First-principles data

| Formula | Symmetry | Case | Theory | Remark | Result |
|---|---|---|---|---|---|
| gaseous TeBr⁺ | - | triplet, cation of: tellurium monobromide | PBE0-D3(BJ)//ωB97X-D3(BJ) | the singlet is spin-contaminated, so the true gap is probably about twice this | electronic energy of the singlet state with respect to the triplet state 0.29 eV |
| isolated Ru adatom on an (0001)-oriented hcp Ru surface | - | unreconstructed surface | DFT (r2SCAN) | this method missed its lab check; uses lower magnetic states in which it wasn't relaxed | hopping barrier 0.56 eV; activation energy of diffusion, formation plus migration 1.88 eV |
| gas-phase dissociation Mo(dmae)⁺ → Mo⁺ + dmae | - | dmae: 2-dimethylaminoethoxo | ωB97M-V//ωB97X-D3(BJ) | not checked against measurements | dissociation energy at 0 K 4.92 eV |
| interstitial H in a non-crystalline In-Ga-Zn mixed oxide (In:Ga:Zn = 1:2:1 by moles of metal) | - | in charge state +1, bonded as H–O(In)2 with O–In distances 2.12, 2.31 Å, next O 2.31 Å from H | DFT (r2SCAN) | a learned potential made the glass; this method's wavenumbers just missed their lab check | harmonic O–H bond-stretching wavenumber 3732 cm^-1; bond length d(O-H) 0.967 angstrom; Bader charge of H 0.58 e |
| 1L-SnS (SnS-type) | - | under -2% biaxial strain, relaxed from a polar initial structure | DFT (r2SCAN) | not checked against measurements | calculated VBM–CBM gap 1.77 eV |
| SrAu₂In₂ | Pnma | r2SCAN-relaxed structure, b < a < c | LAK | - | ⟨vF⟩ 6.18 ×10⁵ m/s |
| LaCu₂Ge₂ | I4/mmm | r2SCAN-relaxed structure | LAK | - | ⟨vF⟩ 8.09 ×10⁵ m/s |
| [TiO(C₂H₃O₂)(H₂O)₄]⁺(aq) | - | distorted pentagonal bipyramidal, singlet, ligand bound by 2 carboxyl O; ligand, in any protonation state: acetate | B3LYP-D4/C-PCM with no outer waters | - | r(O–H) for the most positive H 0.972 angstrom; zero-point energy (ZPE) 402.5 kJ/mol; co-ordination number of the titanium centre 7 |
| InGaZnO₄ quenched into the amorphous state at 270 K ps⁻¹ | - | undefected | HSE06 on r2SCAN geometries | such values missed their lab check, which had only other elements; a learned potential made the glass | mean ¹¹⁵In NQCC magnitude (C_Q, average of 8 quenched configurations) 223 MHz; lowest per-sample mean magnitude of the ¹¹⁵In nuclear quadrupole coupling constant C_Q across 8 quenched samples 208 MHz; site-averaged absolute QCC (C_Q) of In-115, maximum among 8 quenched structures 239 MHz; scatter (1σ) of the mean size of the quadrupole coupling C_Q of ¹¹⁵In (over 8 quenched samples) 12 MHz |
| ionization of [BF(OH)₂(H₂O)] in water to its conjugate base [BF(OH)₃]⁻ and H⁺ | - | - | PBE0-D3(BJ)/SMD//B3LYP-D4 with 12 explicit outer waters | the same calculation in ωB97M-V/SMD missed its lab check; the method's mean absolute error on like measurements is 2.2 log units | dissociation constant (pKa, 25 °C) 3.9 |
| Si vacancy near the SiO₂/4H-SiC interface, with SiO₂ on both polar faces | - | 1.3 Å beneath the SiO₂-covered (000-1) C face of 4H-SiC, interface 2, site coordinated to 4 C | HISS | one site in one model; shallow levels aren't counted; the defect moves or rebonds away from this site | most stable defect charge state at the valence-band edge of 4H-SiC 2 e; thermodynamically stable charge state with the Fermi level at the 4H-SiC CBM -1 e |
| CaNi₂P₂ | I4/mmm | r2SCAN-relaxed structure | PBEsol + Boltzmann transport with a constant mean free path | the same calculation in r2SCAN missed its lab check | apparent Hall density at T = 295 K based on the magnitude of the average RH 24.4 ×10²² cm⁻³; Hall mobility at 295 K divided by the mean free path in nm 0.209 cm² V⁻¹ s⁻¹ |
| reaction Ti(N(CH3)2)2Cl2* → Ti(N(CH3)2)Cl2* + N(CH3)2* on Al-terminated Al3Ti(110) | - | - | harmonic transition-state theory on optB88-vdW//rev-vdW-DF2 | the same calculation in rev-vdW-DF2 missed its lab check on barriers | log10 of the forward rate constant in s⁻¹ at 200 °C 6.9; log10 of the forward rate constant in s⁻¹ at 300 °C 8.1; log10 of the forward rate constant in s⁻¹ at 400 °C 8.9; log₁₀(k_−1/s⁻¹), reverse step, per site with θ = 1 for each reacting adsorbate, T = 300 °C 5.1; log₁₀ of the surface reaction probability per collision from the gas phase at 300 °C 0.0 |
| SiH₂Br* → SiH₂* + Br* on the Si-terminated C54-TiSi₂(111) surface | - | - | harmonic transition-state theory on r2SCAN+rVV10//rev-vdW-DF2 | the same calculation in rev-vdW-DF2 missed its lab check on barriers | log10 of the forward rate constant in s⁻¹ at 200 °C 11.5; log10 of the forward rate constant in s⁻¹ at 300 °C 11.6; log10 of the forward rate constant in s⁻¹ at 400 °C 11.7; log₁₀(k_−1/s⁻¹), reverse step, per site with θ = 1 for each reacting adsorbate, T = 300 °C 10.1 |
| gaseous Co(EtCp)H⁺ | - | triplet, rearranged, cation of: (ethylcyclopentadienyl)hydridocobalt | ωB97X-D3(BJ) | - | shortest Co–C distance 2.162 angstrom; shortest Co–H distance 2.321 angstrom |
| gas-phase dissociative electron attachment e⁻ + SiHMeCl → SiHCl⁻ + CH3 | - | - | ωB97M-V//ωB97X-D3(BJ) | not checked against measurements | thermochemical threshold at 0 K 1.30 eV |